{"compound": "Cu4InGaAl2S8", "space_group": "Amm2", "method": "GLLB-SC", "calculated lowest direct bandgap [eV]": 2.130}
{"compound": "double perovskite Ba₂YSbO₆", "space_group": "Fm3̄m, no. 225", "method": "AM05", "calculated lowest direct bandgap [eV]": 4.001}
{"compound": "UN₂O₄Br₄", "space_group": "P1̄, no. 2", "method": "DD-r²SCANH", "calculated lowest direct bandgap [eV]": 3.061}
{"compound": "Ba₂UCdO₆", "space_group": "Fm3̄m, no. 225", "method": "HSE06", "calculated lowest direct bandgap [eV]": 3.753}